Simulation summary

With DFT (PBE), we obtain for tetragonal YMgSn (P4/nmm, No. 129) a net moment of 0.0 μB/atom.

Calculations on rhombohedral Cs2TiTe3O12 (R-3m, No. 166) with r2SCAN meta-GGA yield a net moment of 0.0 μB/atom.

Calculations on tetragonal Rb2PdI2Br4 (I4/mmm, No. 139) with HSEsol yield a net moment of 0.0 μB/atom.

Calculations on trigonal Y8P3I8 (P-3m1, No. 164) with r2SCAN+rVV10 (remark: the magnetic order is undecided) yield a net moment of 0.1 μB/atom.

Calculations on rhombohedral FeF3 (R-3c) with HSE06 hybrid DFT yield a net moment of 0.0 μB/atom.

With r2SCAN meta-GGA, we obtain for K2NbO3(OH) (Cm) a net moment of 0.0 μB/atom.

With r2SCAN+U, we obtain for FeSb2O6 (P42/mnm) (remark: the magnetic order is undecided) a net moment of 0.0 μB/atom.

With DFT (PBE), we obtain for tetragonal CaSm2S2F4 (I4/mmm, No. 139) (remark: 4f moments left out) a net moment of 0.0 μB/atom.

With DFT (PBE), we obtain for hexagonal Rb2CO3 (P63/mcm, No. 193) a net moment of 0.0 μB/atom.

With HSE06 hybrid DFT, we obtain for monoclinic Ga2O3 a net moment of 0.0 μB/atom.

Calculations on triclinic Ni4AlO8 (P-1, No. 2) with r2SCAN+U yield a net moment of 0.2 μB/atom.

With r2SCANh, we obtain for tetragonal BaBiO2F (P4/nmm, No. 129) a net moment of 0.0 μB/atom.

Calculations on hexagonal Ti3Nb2RhSn3 (P63/mcm, No. 193) with r2SCAN meta-GGA yield a net moment of 0.1 μB/atom.

With r2SCAN+rVV10, we obtain for orthorhombic CsTl4I5 (Cmcm, No. 63) a net moment of 0.0 μB/atom.

Calculations on cubic Fe4Co8Ge3Si (Pm-3m, No. 221) with r2SCAN meta-GGA yield a net moment of 1.5 μB/atom.

With r2SCAN+U, we obtain for NiVO(PO4) (C2/m) a net moment of 0.2 μB/atom.